Calculated properties

crystal; space group; system; method; result
Hf₃Zr₃Pd₂Si₈; Pm; aluminum substituting for silicon (site 3 of 8), 12.5% Al-doped; r²SCAN; "lattice parameter a 6.725 Å; b lattice parameter 3.804 Å; unit-cell edge length c 10.47 Å; relative change in volume per atom 0.750 %"
BaTiO₃; Pm; -; PBEsol; "lattice parameter a 3.963 Å; b lattice parameter 3.963 Å; unit-cell edge length c 4.061 Å"